We ran r2SCAN on Ti on Nb's site in Nb (Im-3m) (108-site supercell) and found that its Ti Bader charge is 0.97 e, its nearest Ti–Nb separation is 2.87 Å, its distance of the titanium atom from its nominal lattice position is 0.00 Å, its Ti coordination number (CN) is 8, its V_rel is -1.0 Å3 and its isotropic elastic dipole P_iso is -1.1 eV.

When a surface Ti atom (bonded to H and 9 Ti, and to O of the adsorbate; 0.1 Å above the adsorbate-free surface's top heavy atom) beside the adsorbed product of the step H2O → OH* + H* (H2O dissociates at a bond to H) on pristine titanium (0001) substrate (surface coverage 0.84 nm⁻²) is calculated with r²SCAN on r²SCAN+rVV10 geometries (remark: the product may have lower forms), the Bader charge on Ti in the ground state is 0.32 e and the Ti Bader charge (core-hole state, incl. hole charge) is -0.27 e.

When a Ti atom (in C6H18N3Ti; bonded to 3 N, and to 2 N of the surface) of the adsorbed product of the step Ti(NMe2)4 → Ti(NMe2)3* + NMe2* on bare AlN (101̄0) substrate (surface coverage 1.08 nm⁻²) is calculated with r²SCAN on r²SCAN+rVV10 geometries (remark: the product may have lower forms; less sure, as electrons probably drifted into a level that the hole pulls down), the Ti Bader charge (core-hole state, incl. hole charge) is 1.71 e and the change in adsorbate Bader electron population from the ground state to the core-hole state (overestimates electron transfer) is 0.58.

When a surface Ti atom (bonded to 5 N, and to Br of the adsorbate; 0.1 Å below the adsorbate-free surface's top heavy atom; one of 3 alike) beside reacted SiBr4 (split into Br3Si (on Ti) and Br (on Ti)) on bare TiN (100) substrate (surface coverage 0.86 nm⁻²) is calculated with r²SCAN on r²SCAN+rVV10 geometries (remark: other products may be lower), the Bader charge on Ti in the ground state is 1.86 e, the Ti Bader charge (core-hole state, incl. hole charge) is 1.48 e and the max–min spread in initial-state Ti 2p3/2 chemical shifts among like atoms is 0.26 eV.